{"formula": "monoclinic Te2GeO6", "sg": "P2_1/c", "case": "(010) surface, slab thickness = 6.9 Å", "xc": "r2SCAN", "electron affinity (EA) [eV]": 3.84}
{"formula": "orthorhombic Cd4ZnS3Se2", "sg": "Imm2", "case": "(100) surface, slab thickness = 8.2 Å", "xc": "PBEsol", "mean nearest-neighbour distance [Å]": 2.430, "separation of the film's two opposite outermost atomic planes [Å]": 6.971, "minimum interatomic distance [Å]": 2.260}
{"formula": "hexagonal Cu3Ga", "sg": "P6_3/mmc", "case": "neutral H interstitial (H_i), supercell of 24 atoms, under gallium-rich conditions", "xc": "PET-OMat-S (machine-learned potential)", "energy of formation [eV]": 0.80}
{"formula": "SrCH2O3Cl", "sg": "C2/m", "xc": "MACE-MPA-0 (machine-learned potential)", "Debye temperature derived from elastic moduli [K]": 315.9}
{"formula": "trigonal InGaAlN3", "sg": "P3m1", "case": "(11-20) surface, slab thickness = 8.2 Å", "xc": "PBE", "surface energy γ [J m⁻²]": 1.40}
{"formula": "V2CB", "case": "film, in (110) orientation,, ≈8-Å-thick layer, film plane {100} in the underlying cubic frame, outermost V exchanged for Nb", "xc": "LDA", "E_vac − EF [eV]": 4.43}
{"formula": "hexagonal BaAgBi", "sg": "P6_3/mmc", "case": "(11-20) surface, slab thickness = 4.9 Å", "xc": "SevenNet-l3i5+D3(BJ) (machine-learned potential)", "surface energy γ [J m⁻²]": 0.72}
{"formula": "CaMgNi4O8", "sg": "I-4", "xc": "mBJ", "remark": "doubtful", "conduction-band effective mass [mₑ]": 5.44}
{"formula": "monoclinic PbCdI4", "sg": "P2/m", "xc": "MS2", "remark": "doubtful: it includes the strain energy of another functional's geometry", "E_form [eV per atom]": -0.70}
{"formula": "CaF2", "case": "(010) film, about 8 Å thick", "xc": "r2SCAN+D3(BJ)", "valence band maximum below the vacuum level [eV]": 8.38}
{"formula": "monoclinic NbVMoO8", "sg": "Cm", "case": "O-site F (F_O) (site 5 of 8), dopant: F, 12.5%", "xc": "r2SCAN", "remark": "doubtful: two programs disagree under PBEsol", "lattice parameter a [Å]": 20.20, "cell parameter along the b axis [Å]": 3.795, "c lattice constant [Å]": 3.925}
{"formula": "Hf3TiN4", "sg": "Pm-3m", "case": "neutral Ti-on-Hf antisite, 32-atom cell", "xc": "PBE", "near-Fermi-level density of states (DOS, window half-width ≈ 0.4 eV) [states/eV per atom]": 0.380}
{"formula": "orthorhombic MgGeP2", "sg": "Pna2_1", "case": "Ge-site Al (AlGe), 1/8 substitution", "expt.": "undoped MgGeP2 (sphalerite, F-43m): band gap 2.0 eV", "xc": "mBJ", "calculated largest gap near EF [eV]": 2.102, "calculated energy separation between the highest filled and lowest empty states [eV]": 0.000}
{"formula": "diamond-cubic Ge", "sg": "Fd-3m", "case": "(111) surface, H-terminated 19.7 Å slab", "xc": "PBE", "surface energy γ relative to the bulk crystal and gas-phase H2 [J m⁻²]": 0.312}
{"formula": "tetragonal GeSi5N8", "sg": "I-4", "case": "Si-site B (BSi) (site 2 of 2), 1/20 substitution", "xc": "PBE", "lattice parameter a [Å]": 6.516, "c lattice constant [Å]": 6.555, "⟨d⟩ from the doped site to its 4 NNs [Å]": 1.645, "relative change in volume per atom [%]": -1.191}
{"formula": "rhombohedral Ga3Al2Sb5", "sg": "R3m", "xc": "PBE", "E_form [eV per atom]": -0.17}
{"formula": "cubic Mn3InC", "sg": "Pm-3m", "xc": "r2SCAN", "remark": "doubtful", "vL (polycrystal) [km/s]": 5.832, "isotropic aggregate VS [km/s]": 3.424, "Debye temperature derived from elastic moduli [K]": 474.3}
{"formula": "tetragonal TiAu4", "sg": "I4/m", "xc": "WC", "remark": "doubtful", "near-Fermi-level density of states (DOS, window half-width ≈ 0.4 eV) [states/eV per atom]": 0.499}
{"formula": "Mg4ZnS5", "sg": "C2/m", "case": "(100) surface, 10.6 Å film", "xc": "PBE", "electron affinity (EA) [eV]": 3.68}
{"formula": "tetragonal Ni2B", "sg": "I4/mcm", "case": "B-site Ga (GaB), dopant: Ga, 25%", "xc": "PBEsol", "near-Fermi-level density of states (DOS, window half-width ≈ 0.4 eV) [states/eV per atom]": 0.709}
{"formula": "Ni4TiSiO8", "sg": "F-43m", "xc": "PBEsol", "E_form [eV per atom]": -1.61}
{"formula": "orthorhombic TiMo", "sg": "Cmmm", "case": "(010) surface, slab thickness = 9.3 Å", "xc": "r2SCAN", "E_vac − EF [eV]": 4.68}
{"formula": "tetragonal Ti5AlI2", "sg": "I4/mmm", "xc": "LDA", "near-Fermi-level density of states (DOS, window half-width ≈ 0.2 eV) [states/eV per atom]": 1.018}
{"formula": "orthorhombic ScNbN2Br2", "sg": "Pmm2", "case": "2D form, N = 2 layers", "xc": "LAK", "remark": "doubtful", "valence band maximum below the vacuum level [eV]": 7.25}